| Compound | Symmetry | System | Functional | Remark | Result |
|---|---|---|---|---|---|
| a-HfO2 on a-SiO2 | - | Hf atom (bonded to 5 O at 1.90 to 2.14 Å; 2.4 Å from the defect's centre; 0.6 Å into the amorphous HfO2 from the interface) at an O vacancy (charge +2; 2.7 Å into the amorphous HfO2 from the interface) in a stack | HSE06 ΔSCF | atoms' shifts narrowly missed their lab check; one small model of the interface; includes a wider rearrangement of the stack; the frozen core made Hf's shifts 21% too large in test molecules | core-level Hf 4f binding-energy shift (relative to the mean line inside the amorphous HfO2 without the defect) 0.69 eV |
| m-hafnia | - | F-for-O substitution, charge +1, on the O site with 3 Hf at 2.04 to 2.14 Å, atom: Hf with 6 O at 2.04 to 2.22 Å and 1 F at 2.18 Å, 2.2 Å from the defect | HSE06 ΔSCF on r²SCAN geometries | such values missed their lab check, which had only other elements; the frozen core may make Hf's shifts 10 to 20% too large | core-level Hf 4f binding-energy shift (relative to the perfect crystal) 0.57 eV |
| m-HfO2(010) with TiN(001) top and bottom electrodes | - | Hf atom (bonded to 5 O at 1.96 to 2.29 Å, 1 H at 2.07 Å and 1 N at 2.29 Å; bonded to the added H; 2.5 Å into the monoclinic HfO2(010) from the electrode's outer plane) at interstitial H (1.7 Å into the monoclinic HfO2(010) from the electrode's outer plane) in a stack | LAK ΔSCF on r²SCAN geometries | atoms' shifts narrowly missed their lab check; one small model of the interface; the stack has a lower, rebuilt form; includes a wider rearrangement of the stack; atoms move off their sites; without the defect, a final state screened by an electron from the metal, up to 1 eV under the poorly screened one; a final state screened by an electron from the metal, up to 1 eV under the poorly screened one; the frozen core made Hf's shifts 21% too large in test molecules | core-level Hf 4f binding-energy shift (relative to the same atom without the defect) 0.62 eV |
| ordered Hf0.5Zr0.5O2 | #7 | F-Si pair (F_O–Si_Hf), polar orthorhombic phase, Hf and Zr in alternate (001) planes, charge -1, on the O site with 2 Hf at 2.13 to 2.25 Å and 2 Zr at 2.13 to 2.26 Å, atom: Hf with 6 O at 2.06 to 2.20 Å and 1 F at 2.10 Å, 2.1 Å from the defect | r²SCAN ΔSCF | such values missed their lab check, which had only other elements; the frozen core may make Hf's shifts 10 to 20% too large | core-level Hf 4f binding-energy shift (relative to the perfect crystal) -0.34 eV; initial-state part of the Hf 4f shift (relative to the perfect crystal) -0.24 eV; final-state (screening) part of the Hf 4f shift (relative to the perfect crystal) -0.10 eV |